Calculated properties

The reaction B2H6 → B2H5* + H* (in which further bonds part too, opening one of the surface's Si-O bonds) on dehydrated a-SiO₂ (1.4 free OH nm⁻², strained and exposed Si) (in-plane cell area 1.45 nm², pressure of the gas 10 Pa) was studied in transition-state theory on rev-vdW-DF2//r2SCAN+rVV10 (remark: this method missed its lab check on sticking probabilities; one patch of a glass that a learned potential made; other bonds change too; the product can fall back, so it assumes a further step that takes 1 s; the slab has a lower form), where its log10 of the net rate per site in s⁻¹ at 150 °C, for this reaction in the absence of competing ones equals -1.8, its log10 of the net rate per site in s⁻¹ at 250 °C, for this reaction in the absence of competing ones equals -1.2, its log10 of the net rate per site in s⁻¹ at 350 °C, for this reaction in the absence of competing ones equals -1.3 and its log10 of the net rate per site in s⁻¹ at 450 °C, for this reaction in the absence of competing ones equals -2.6.